First-principles data

According to DD-PBE0 on HSE06 geometries, substitutional magnesium on the gallium site in GaN (charge 0, spin 1/2, about C1 symmetry, nucleus: Ga with 4 N at 1.94 to 1.95 Å, 4.85 Å from the atom with the most spin) (remark: may not be the lowest state of this charge; the cell is far too small for this state; the isotropic part lacks core polarization) has a ⁶⁹Ga isotropic hyperfine coupling of -22.9 MHz and a ⁶⁹Ga anisotropic hyperfine parameter b (A∥ = a + 2b) of 0.88 MHz.